Simulation summary

1. a-InZnO (In:Zn = 2:1), O atom (bonded to 2 In and 2 Zn; 2.97 Å from the defect) at interstitial H (charge -1; as H on metal; nearest metals In at 1.8 Å, In at 1.9 Å, Zn at 2.9 Å, In at 3.0 Å and In at 3.2 Å): HSE06 on r2SCAN geometries (remark: such values missed their lab check; a learned potential made the glass; usually not the lowest form at this charge) C_Q(¹⁷O) -2.26 MHz
2. amorphous InGaZnO_x (In/Ga/Zn molar ratio 2/3/1), O atom (bonded to 2 In and 1 Zn; 2.57 Å from the defect) at interstitial H (charge -1; as H on metal; nearest metals Ga at 1.7 Å, Zn at 1.8 Å, Ga at 2.7 Å, Ga at 3.1 Å and In at 3.2 Å): LAK on r2SCAN geometries (remark: such values missed their lab check; a learned potential made the glass; usually not the lowest form at this charge; the sign means little, as η is near 1) C_Q(¹⁷O) -2.32 MHz
3. a-GaZnO (Ga:Zn = 1:1), O atom (bonded to 2 Ga and 2 Zn at 1.84 to 2.06 Å), melt-quench model no. 8, without defects: LAK on r2SCAN geometries (remark: such values missed their lab check; a learned potential made the glass) C_Q(¹⁷O) -2.96 MHz
4. amorphous In-Ga oxide (In:Ga = 1:2), O atom (bonded to 1 In and 2 Ga at 1.86 to 2.32 Å), defect-free, quenched sample 7: r2SCAN with semicore states (remark: such values missed their lab check; a learned potential made the glass; the sign means little, as η is near 1) C_Q(¹⁷O) -4.13 MHz
5. amorphous In-Zn oxide (In:Zn = 1:2), O atom (bonded to 1 In and 4 Zn; 3.35 Å from the defect) at an O vacancy holding one H (charge -1; as H on metal; the missing O was bonded to 4 Zn; nearest metals Zn at 1.7 Å, Zn at 1.7 Å, Zn at 1.9 Å, Zn at 2.3 Å and Zn at 3.2 Å): LAK on r2SCAN geometries (remark: such values missed their lab check; a learned potential made the glass; it may ionize in a larger cell; metals trap two of the electrons, and in HSE06 such forms are almost never as stable as charge +1; the sign means little, as η is near 1) C_Q(¹⁷O) -1.99 MHz
6. a-InGaO (In:Ga = 1:1), O atom (bonded to 4 In; to 3 In without the defect; 2.94 Å from the defect) at interstitial H (charge -1; as H on metal; nearest metals In at 1.8 Å, In at 2.1 Å, In at 3.1 Å, Ga at 3.3 Å and Ga at 3.3 Å): DFT-r2SCAN (remark: such values missed their lab check; a learned potential made the glass; usually not the lowest form at this charge; includes a lasting rearrangement of the glass) C_Q(¹⁷O) -4.16 MHz, EFG asymmetry parameter η 0.17
7. amorphous InGaZnO_x (In/Ga/Zn molar ratio 1/3/6), O atom (neighbours Zn at 1.90 Å (which has 3 O), Zn at 1.95 Å (4 O), Zn at 1.98 Å (4 O), Zn at 2.04 Å (4 O); 2.84 Å from the defect) at interstitial H (charge -1; as H on metal; nearest metals Zn at 1.6 Å, Zn at 1.7 Å, Zn at 2.8 Å, Zn at 2.8 Å and Ga at 2.9 Å): DFT-r2SCAN (remark: such values missed their lab check; a learned potential made the glass; usually not the lowest form at this charge; includes a lasting rearrangement of the glass; the sign means little, as η is near 1) C_Q(¹⁷O) -1.25 MHz, EFG asymmetry parameter η 0.92
8. a-GaZnO (Ga:Zn = 2:1), O atom (bonded to 2 Ga and 1 Zn; 3.39 Å from the defect) at interstitial H (charge -1; as a hydroxyl; nearest metals Ga at 2.4 Å, Zn at 2.4 Å, Zn at 2.5 Å, Ga at 3.0 Å and Ga at 3.4 Å): HSE06 on r2SCAN geometries (remark: such values missed their lab check; a learned potential made the glass; metals trap two of the electrons; includes a lasting rearrangement of the glass) C_Q(¹⁷O) 5.43 MHz
9. amorphous Ga2O3, O atom (bonded to 3 Ga; 2.57 Å from the defect) at an O vacancy (charge 0; the missing O was bonded to 3 Ga; nearest metals Ga at 2.1 Å, Ga at 2.1 Å, Ga at 2.3 Å, Ga at 3.0 Å and Ga at 3.2 Å): HSE06 on r2SCAN geometries (remark: such values missed their lab check; a learned potential made the glass) C_Q(¹⁷O) 7.30 MHz
10. amorphous Ga-Zn oxide (Ga:Zn = 5:1), O atom (bonded to 3 Ga; 3.55 Å from the defect) at interstitial H (charge -1; as H on metal; nearest metals Ga at 1.6 Å, Ga at 2.3 Å, Ga at 2.6 Å, Ga at 3.0 Å and Ga at 3.2 Å): HSE06 on r2SCAN geometries (remark: such values missed their lab check; a learned potential made the glass; usually not the lowest form at this charge) C_Q(¹⁷O) 5.03 MHz
11. amorphous InGaZnO_x (In/Ga/Zn molar ratio 1/1/2), O atom (bonded to 2 In and 2 Zn; 3.11 Å from the defect) at interstitial H (charge -1; as a hydroxyl; nearest metals Zn at 2.4 Å, Zn at 2.4 Å, Zn at 2.5 Å, Zn at 2.8 Å and In at 2.9 Å): DFT-r2SCAN (remark: such values missed their lab check; a learned potential made the glass; it may ionize in a larger cell; metals trap two of the electrons, and in HSE06 such forms are almost never as stable as charge +1; includes a lasting rearrangement of the glass) C_Q(¹⁷O) 2.02 MHz, EFG asymmetry parameter η 0.19
12. amorphous InGaZnO_x (In/Ga/Zn molar ratio 1/4/1), O atom (bonded to 3 Ga; 2.66 Å from the defect) at an O vacancy holding two H (charge 0; as two H on metals; the missing O was bonded to 3 Ga; nearest metals Ga at 2.1 Å, Ga at 2.3 Å, Ga at 2.9 Å, Zn at 3.0 Å and Ga at 3.2 Å): LAK on r2SCAN geometries (remark: such values missed their lab check; a learned potential made the glass; includes a lasting rearrangement of the glass) C_Q(¹⁷O) 5.37 MHz
13. amorphous InGaZnO_x (In/Ga/Zn molar ratio 1/2/1), O atom (bonded to 1 In, 1 Ga and 1 Zn; 3.55 Å from the defect) at an O vacancy (charge +2; the missing O was bonded to 1 In, 1 Ga and 2 Zn; nearest metals Ga at 2.5 Å, In at 2.6 Å, Zn at 2.6 Å, Zn at 3.4 Å and Ga at 3.5 Å): LAK on r2SCAN geometries (remark: such values missed their lab check; a learned potential made the glass) C_Q(¹⁷O) 4.81 MHz
14. a-GaZnO (Ga:Zn = 1:5), O atom (bonded to 1 Ga and 3 Zn at 1.88 to 2.07 Å), melt-quench model no. 5, without defects: r2SCAN with semicore states (remark: such values missed their lab check; a learned potential made the glass) C_Q(¹⁷O) -2.66 MHz
15. a-InGaO (In:Ga = 1:5), O atom (bonded to 1 In and 2 Ga; 3.43 Å from the defect) at an O vacancy holding one H (charge -1; as H on metal; the missing O was bonded to 1 In and 2 Ga; nearest metals Ga at 1.6 Å, Ga at 2.0 Å, In at 2.2 Å, Ga at 3.3 Å and Ga at 3.3 Å): DFT-r2SCAN (remark: such values missed their lab check; a learned potential made the glass; metals trap two of the electrons, and in HSE06 such forms are almost never as stable as charge +1) C_Q(¹⁷O) 3.38 MHz, EFG asymmetry parameter η 0.50
16. amorphous InGaZnO_x (In/Ga/Zn molar ratio 3/2/1), O atom (bonded to 1 In and 2 Ga; 2.76 Å from the defect) at an O vacancy (charge 0; the missing O was bonded to 1 In and 2 Ga; nearest metals Ga at 1.5 Å, In at 1.9 Å, Ga at 2.2 Å, Ga at 3.4 Å and Ga at 3.5 Å): DFT-r2SCAN (remark: such values missed their lab check; a learned potential made the glass) C_Q(¹⁷O) 4.28 MHz, EFG asymmetry parameter η 0.59